r²SCAN+rVV10 predicts that GaEt3 adsorbed on bare CoSi2(111), ending in a Si-Co-Si trilayer (adsorbed as the whole molecule, 0.91 per square nanometre) (remark: at best metastable, as a reacted form is lower in r2SCAN+rVV10) has a closest bonding distance of adsorbate Ga to surface Co of 3.05 Å and a largest change in gallium-carbon bond length on adsorption of 0.043 Å.